## Ag2SnSi3As6 (space group P1)
PBEsol results
mass density: 5.171 g/cc
average nearest-neighbour interatomic distance: 2.401 Å
lattice parameter a: 6.972 Å
lattice parameter b: 6.983 Å
lattice parameter c: 6.999 Å
mean Sn–neighbor distance (4 nearest neighbors): 2.627 Å

## intermetallic Ni3Cu2Ga(100) slab (space group Cmmm), 3.7 Å film
HSE06 results
theoretical energy gap: 0.0 eV

## Cu2Ag2TiTe4 (space group C2)
HSE06 results
theoretical energy gap: 1.6 eV

## Sc5CN4 (space group I4/m)
PET-OMAD-S (machine-learned potential) results
bulk modulus B_0: 192 GPa

## Hf4SiP (space group P4/mcc)
r2SCAN results
density of states N(E) averaged over approximately E_F ± 0.4 eV: 0.357 states/eV per atom

## intermetallic Pd3AuZn(001) slab (space group C2/c), 4.5 Å film
PBEsol results
density of states N(E) averaged over approximately E_F ± 0.2 eV: 0.583 states/eV per atom

## FrHClBr (space group Pm)
HSE06 results
theoretical largest energy gap near the Fermi level: 5.454 eV
theoretical energy separation between the highest filled and lowest empty states: 5.454 eV

## HfMoGe (space group P31m), neutral Hf-on-Mo antisite, 27-atom cell, from the pure elements
r2SCAN results
E_f: -0.2 eV

## Ba2NbN3 (space group C2/c), neutral Nb vacancy, 24-atom cell, from the pure elements
r2SCAN results
E_f: 11.9 eV

## WCoGe2Si2 (space group P4/mmm), neutral germanium vacancy (V_Ge), 24-atom cell, from the pure elements
HSE06 results
remark: doubtful: it includes the strain energy of another functional's geometry
E_f: -0.5 eV

## TaV5W6 (space group Immm), (001) surface, 13.0 Å film
r2SCAN+SOC results
density of states N(E) averaged over approximately E_F ± 0.2 eV: 0.865 states/eV per atom

## scheelite-type CaMoO4 (space group I41/a), potassium substitutional on molybdenum (K_Mo), 1 in 8
PBEsol+SOC results
total spin magnetic moment of the cell: 3 μB
maximum local spin moment: 0.336 μB
largest absolute orbital contribution to an atom's magnetic moment: 0.002 μB

## intermetallic Ca3Pd2Au(110) slab (space group P4/mmm), 7.4 Å film
PBEsol results
E_vac − E_F: 3.2 eV

## Cs2PdS2 (space group Immm), Cl substituting for S, 1 in 14
evGW@r2SCAN results
theoretical largest energy gap near the Fermi level: 1.959 eV
theoretical energy separation between the highest filled and lowest empty states: 1.959 eV

## intermetallic Ta2W3(001) slab (space group P4/mmm), 8.0 Å film
EAM (force field) results
surface energy γ: 2.9 J/m^2

## intermetallic CoAl3(100) slab (space group P42/mnm), 9.3 Å film
OFR2 results
density of states N(E) averaged over approximately E_F ± 0.2 eV: 0.515 states/eV per atom

## niobium vanadium gallium carbide Nb3VGa2C2 (space group P3m1), (11-20) surface, 6.1 Å film
r2SCAN results
density of states N(E) averaged over approximately E_F ± 0.2 eV: 0.645 states/eV per atom

## europium ruthenium arsenide EuRu2As2 (space group I4/mmm), (101) surface, 3.9 Å film
r2SCAN results
E_vac − E_F: 4.4 eV

## MnIn2GeO6 (space group R3), gallium substitutional on manganese (Ga_Mn), 1 in 4
r2SCAN results
substitution energy: 1.3 eV

## intermetallic NbIrCu4 (space group F-43m)
HSE06 results
remark: doubtful: the average over energy may be far from the value at the Fermi level itself, and can even change the other way
density of states N(E) averaged over approximately E_F ± 0.4 eV: 0.145 states/eV per atom

## intermetallic La4Ag3Cu (space group P4/mmm), zinc substitutional on silver (Zn_Ag) (8-fold site), 1 in 12
r2SCAN results
lattice parameter a: 3.772 Å
lattice parameter c: 15.06 Å
mean dopant-site bond length (CN = 8): 3.265 Å
ΔV_atom/V_atom: -0.144 %

## intermetallic Ba2SnBi2(100) slab (space group Cmc21), 9.4 Å film
r2SCAN results
E_vac − E_VBM: 3.0 eV

## intermetallic TaSn2 (space group I4/mcm), neutral tin antisite on the tantalum site (Sn_Ta), 24-atom cell
HSE06 results
density of states N(E) averaged over approximately E_F ± 0.4 eV: 0.443 states/eV per atom

## Zr6GeSb2 (space group P-62m), (10-10) surface, 13.0 Å film
r2SCAN+SOC results
remark: doubtful: it includes the strain energy of another functional's geometry
surface energy γ: 1.6 J/m^2

## Cs2NbCl4Br2 (space group I4/mmm)
PET-OMat-S (machine-learned potential) results
mean atomic volume: 35 Å3/atom

## Ta5Cu4Ge4 (space group I4/m)
PET-OMat-S (machine-learned potential) results
bulk modulus B_0: 176 GPa

## chromium oxide Cr2O3, (010)-cut slab, about 8 Å thick, with V for the outermost Cr
PBEsol+DMFT results
maximum long-time d-shell magnetic moment in the paramagnetic phase: 2.878 μB
largest equal-time local magnetic moment of any d shell: 3.020 μB

## tantalum oxide Ta2O5 (space group Cmmm), palladium substitutional on tantalum (Pd_Ta), 1 in 8
PBEsol results
substitution energy: 10.9 eV

## platinum nickel silicide PtNi3Si5 (space group P3m1), neutral nickel vacancy (V_Ni) (next to 1 Pt and 7 Si), 36-atom cell
PBEsol results
density of states N(E) averaged over approximately E_F ± 0.4 eV: 0.314 states/eV per atom

## cesium rubidium palladium selenide CsRbPdSe2 (space group C2/m)
SevenNet-l3i5+D3(BJ) (machine-learned potential) results
mean atomic volume: 31 Å3/atom

## gadolinium lanthanum oxide GdLa2O3, (10-10)-cut slab, about 9 Å thick (on the ordered crystal's own axes), with Lu for the outermost La
PBEsol results
E_vac − E_F: 3.5 eV

## scandium tin nitride Sc2SnN, (11-20)-cut slab, about 10 Å thick (on the ordered crystal's own axes)
HSE06 results
E_vac − E_F: 3.0 eV